{"formula": "amorphous SiO₂ surface with OH at an areal density of 4.1 nm⁻²", "case": "Al atom (in C4H10Al; bonded to 2 C, and to O of the surface) of reacted AlEt3 (split into C4H10Al (on O) and C2H5 (on Si)), surface coverage 0.69 nm⁻²", "xc": "HSE06 ΔSCF on r²SCAN+rVV10 geometries", "remark": "its lab check passed, but had no case like this; one small patch, and a learned potential made the glass; the surface is metastable, as it has a lower form; its calibration, in a metal, may not carry over; other products may be lower", "core-level Al 2p3/2 binding energy (from the vacuum level of the adsorbate-free surface, calibrated to one measured line) [eV]": 79.30}
{"formula": "clean AlN(10-10) surface", "case": "surface Al atom (bonded to 3 N, and to Cl of the adsorbate; level with the adsorbate-free surface's top heavy atom) beside intact adsorbed AlMe2Cl, surface coverage 1.08 nm⁻²", "xc": "HSE06 ΔSCF on r²SCAN+rVV10 geometries", "remark": "its lab check passed, but had no case like this; its calibration, in a metal, may not carry over; at best metastable, as a reacted form is lower", "core-level Al 2p3/2 binding energy (from the vacuum level of the adsorbate-free surface, calibrated to one measured line) [eV]": 78.06}
{"formula": "non-crystalline Al₂O₃ carrying 7.2 fluorine atoms per nm² of surface", "case": "surface Al atom (bonded to F and 3 O; 1.6 Å below the adsorbate-free surface's top heavy atom) beside intact adsorbed HCl, surface coverage 0.90 nm⁻²", "xc": "r²SCAN ΔSCF on r²SCAN+rVV10 geometries", "remark": "its lab check passed, but had no case like this; one small patch, and a learned potential made the glass; the surface is metastable, as it has a lower form; its calibration, in a metal, may not carry over; a bond of the surface opens", "core-level Al 2p3/2 binding energy (from the vacuum level of the adsorbate-free surface, calibrated to one measured line) [eV]": 81.02}
{"formula": "O-covered Ir(111) (0.25 ML, fcc sites, 2×2)", "case": "Al atom (bonded to O and 2 C, and to O of the surface) of intact adsorbed AlMe2(OiPr), surface coverage 0.98 nm⁻²", "xc": "RPBE ΔSCF on r²SCAN+rVV10 geometries", "remark": "its lab check passed, but had no case like this; its calibration, in a metal, may not carry over; at best metastable, as a reacted form is lower", "core-level Al 2p3/2 binding energy (from the Fermi level, calibrated to one measured line) [eV]": 72.46}
{"formula": "bare NiAl(110)", "case": "surface Al atom (bonded to 6 Ni and 2 Al, and to F of the adsorbate; 0.1 Å above the adsorbate-free surface's top heavy atom) beside reacted CF2 (split into CF (on Al and Ni) and F (on Al)), coverage 1.08 per nm²", "xc": "r²SCAN ΔSCF on r²SCAN+rVV10 geometries", "remark": "its lab check passed, but had no case like this; its calibration, in a metal, may not carry over; other products may be lower", "core-level Al 2p3/2 binding energy (from the Fermi level, calibrated to one measured line) [eV]": 72.92}
{"formula": "bare NiSi(010), in the setting Pnma, whose b is the shortest axis", "case": "Al atom (bonded to 3 H and N, and to 2 Ni and Si of the surface) of intact adsorbed AlH3(NMe3), coverage 0.89 per nm²", "xc": "PBEsol ΔSCF on r²SCAN+rVV10 geometries", "remark": "its lab check passed, but had no case like this; the thin slab distorts; the surface is metastable, as it has a lower form; its calibration, in a metal, may not carry over; at best metastable, as a reacted form is lower", "core-level Al 2p3/2 binding energy (from the Fermi level, calibrated to one measured line) [eV]": 73.74}
{"formula": "clean RuAl(110) surface", "case": "surface Al atom (bonded to 6 Ru and 2 Al, and to F of the adsorbate; 0.2 Å above the adsorbate-free surface's top heavy atom; one of 2 alike) beside intact adsorbed TiF4, surface coverage 1.00 nm⁻²", "xc": "RPBE ΔSCF on r²SCAN+rVV10 geometries", "remark": "its lab check passed, but had no case like this; its calibration, in a metal, may not carry over", "core-level Al 2p3/2 binding energy (from the Fermi level, calibrated to one measured line) [eV]": 72.42}
{"formula": "bare cubic TaN(100), distorted", "case": "Al atom (bonded to 3 C, and to N of the surface) of intact adsorbed AlMe3, coverage 0.65 per nm²", "xc": "PBEsol ΔSCF on r²SCAN+rVV10 geometries", "remark": "its lab check passed, but had no case like this; the thin slab distorts; the surface is metastable, as it has a lower form; the slab is probably too thin, so it may be 0.4 eV off; its calibration, in a metal, may not carry over", "core-level Al 2p3/2 binding energy (from the Fermi level, calibrated to one measured line) [eV]": 73.67}
{"formula": "pristine aluminum (111) substrate", "case": "surface Al atom (bonded to 9 Al, and to Cl of the adsorbate; 0.1 Å above the adsorbate-free surface's top heavy atom) beside reacted SiCl4 (split into Cl3Si (on Al) and Cl (on Al)), surface coverage 0.91 nm⁻²", "xc": "RPBE ΔSCF on r²SCAN+rVV10 geometries", "remark": "its lab check passed, but had no case like this; other products may be lower", "core-level Al 2p3/2 binding energy (from the Fermi level, calibrated to one measured line) [eV]": 72.99, "core-level Al 2p3/2 binding-energy shift (relative to the substrate's own line) [eV]": 0.34}
{"formula": "gaseous tris(diethylamido)aluminium (Al(NEt2)3)", "case": "Al atom (bonded to 3 N), molecule in vacuo", "xc": "RPBE ΔSCF on r²SCAN+rVV10 geometries", "remark": "its lab check passed, but lacked some of these elements; its calibration, in a metal, may not carry over", "core-level Al 2p3/2 binding energy (from the vacuum level, calibrated to one measured line) [eV]": 78.40}
{"formula": "amorphous InGaZnO₄ surface with OH at an areal density of 6.9 nm⁻²", "case": "Al atom (in C2H6Al; bonded to 2 C, and to 2 O of the surface) of reacted AlMe3 (split into C2H6Al (on O) and CH3 (on Ga)), surface coverage 0.86 nm⁻²", "xc": "PBEsol ΔSCF on r²SCAN+rVV10 geometries", "remark": "its lab check passed, but had no case like this; one small patch, and a learned potential made the glass; the surface is metastable, as it has a lower form; its calibration, in a metal, may not carry over; other products may be lower", "core-level Al 2p3/2 binding energy (from the vacuum level of the adsorbate-free surface, calibrated to one measured line) [eV]": 77.67}
{"formula": "(2×1)-reconstructed Si(100) surface with one Si–OH and one Si–H per dimer, all Si–OH on the same side of the row", "case": "Al atom (in C2H6Al; bonded to 2 C, and to 2 O of the surface) of reacted AlMe3 (split into C2H7AlO (with OH from the slab, on O) and CH3 (on Si)), surface coverage 0.85 nm⁻²", "xc": "r²SCAN ΔSCF on r²SCAN+rVV10 geometries", "remark": "its lab check passed, but had no case like this; its calibration, in a metal, may not carry over; other products may be lower", "core-level Al 2p3/2 binding energy (from the vacuum level of the adsorbate-free surface, calibrated to one measured line) [eV]": 77.60}
{"formula": "Ru(0001), with a quarter layer of O in hcp hollows (2×2)", "case": "Al atom (in CH3Al; bonded to C, and to O and 2 Ru of the surface) of reacted AlHMe2 (split into CH4Al (on O and Ru) and CH3 (on Ru)), coverage 0.99 per nm²", "xc": "PBEsol ΔSCF on r²SCAN+rVV10 geometries", "remark": "its lab check passed, but had no case like this; its calibration, in a metal, may not carry over; other products may be lower", "core-level Al 2p3/2 binding energy (from the Fermi level, calibrated to one measured line) [eV]": 73.05}